formula	symmetry	system	theory	remark	result	experimental value
(001) ordered Ge0.2Si0.8 surface	I4_1/amd	13.7 Å film, hydrogen-capped	DFT (PBEsol)	-	calculated energy band gap 0.79 eV	Ge0.2Si0.8 (alloy, amorphous): optical gap = 1.62 eV (film, hydrogenated (a-Si1-xGex:H), glow discharge)
(100) Ge2Ru2Yb surface	I4/mmm	4.2 Å film	r2SCAN+SOC	doubtful: the average over energy may be far from the value at the Fermi level itself, and can even change the other way	DOS within ~0.2 eV of E_F 2.605 states/eV per atom	-
AuBaScTe3	Cmcm	Se substitutional on Te (Se(Te)) (3-fold site), 1 in 18	HSE06 hybrid DFT	-	calculated width of the largest electronic gap close to E_F 0.947 eV; calculated HOMO-LUMO energy gap ΔE_HL 0.947 eV	-
(010) Br2H2O2PbSr surface	Cm	4.0 Å film	TM	-	CBM depth below vacuum 2.29 eV	-
KCd2F5	Immm	(100) surface, 5.2 Å film	HISS	-	CBM depth below vacuum 3.02 eV	-
Sc2IrBiO8	Cmmm	neutral Ir-on-Sc antisite, 24-atom cell	r2SCAN meta-GGA	not the ground state; doubtful: the moment doesn't fit the electron count, so bands are partly filled on this k-mesh	M_tot per cell 1.868 μB; maximum atom-resolved spin moment 0.817 μB	-
(10-10) Au5Cu surface	P-62m	17.0 Å film	r2SCAN meta-GGA	-	surface energy 1.06 J/m^2	-
stannite Cu2HgGeS4	I-42m	Pd substituting for Hg, 1 in 4	BEEF-vdW	doubtful	M_tot per cell 0.005 μB; maximum atom-resolved spin moment 0.001 μB	-
(11-20) AlMg2Pt surface	P6_3/mmc	10.9 Å film	HSE06 hybrid DFT	-	vacuum work function 4.31 eV	-
BaGaMg	P4/nmm	-	r2SCAN meta-GGA	-	length of lattice vector a 4.773 Å; c-axis length 8.043 Å	-
Ag2MgSe4Sn	I-4	Bi substitutional on Sn (Bi(Sn)), 1 in 4	r2SCAN meta-GGA	-	ΔE_sub 1.25 eV	-
GeMn2	P-62m	-	MACE-MPA-0 (machine-learned potential)	doubtful: it relaxed to a cell whose proportions differ from the given one's by over 8%	elastic constant C44 84.55 GPa; Hill-averaged Poisson ratio 0.283; longitudinal sound speed in the polycrystalline material 4.725 km/s; transverse elastic wave velocity in the polycrystal 2.597 km/s; θ_D from elastic constants 361.2 K	-
La6PtMg2	P-62m	-	PET-OMat-S (machine-learned potential)	-	average volume per atom 32.4 Å^3/atom	-
Fe4Ir7Ni	P-3m1	-	r2SCAN meta-GGA	-	DOS within ~0.4 eV of E_F 0.961 states/eV per atom; spin polarization near the Fermi level -16.28 %; maximum atom-resolved spin moment 3.082 μB	-
Mg2S4SeZn3	Cm	neutral missing Zn atom (v(Zn)) (next to 4 S), 30-atom cell, from the pure elements	WC	doubtful: it includes the strain energy of another functional's geometry	defect formation enthalpy ΔH_f 4.42 eV	-
AgZn2Zr	P4/mmm	W substitutional on Zr (W(Zr)), 1 in 8	r2SCAN meta-GGA	-	length of lattice vector a 3.034 Å; c-axis length 7.228 Å; mean dopant–neighbour distance over the 14 closest atoms 2.985 Å; change in average atomic volume -1.508 %	-
(100) AlGa4In surface	C2/m	10.2 Å film	HSE06 hybrid DFT	doubtful: it includes the strain energy of another functional's geometry	surface energy 0.53 J/m^2	-
Ni4Cu4Zn	I4/mmm	(001) surface, 7.1 Å film	DFT-LDA	-	vacuum work function 5.12 eV	-
SiTe	Cmc2_1	isolated sheet, 1 layer	DFT-LDA	-	cleaving energy 0.27 J/m^2	-
(110) BaCuGa2Pd surface	P4/nmm	4.4 Å film	r2SCAN meta-GGA	doubtful	vacuum work function 2.82 eV	-
Ta5Pd	P4/mmm	(110) surface, 7.0 Å film	DFT-LDA	doubtful: it includes the strain energy of another functional's geometry	surface energy 2.90 J/m^2	-
La2PtCuGe4	Amm2	(010) surface, 10.9 Å film	r2SCAN meta-GGA	-	⟨d_NN⟩ 2.617 Å; extent of the slab's atomic coordinates along the surface normal 9.222 Å; closest atom–atom distance 2.359 Å	-
Co2GaGe2	P-3m1	-	MACE-MPA-0 (machine-learned potential)	-	elastic constant C44 54.26 GPa; Hill-averaged Poisson ratio 0.319; longitudinal sound speed in the polycrystalline material 5.302 km/s; transverse elastic wave velocity in the polycrystal 2.735 km/s; θ_D from elastic constants 381.1 K	-
CrFe2Rh3	Cmmm	(010) surface, 11.2 Å film	optB88-vdW	doubtful	DOS within ~0.2 eV of E_F 1.188 states/eV per atom; spin polarization near the Fermi level 7.95 %; maximum atom-resolved spin moment 3.131 μB	-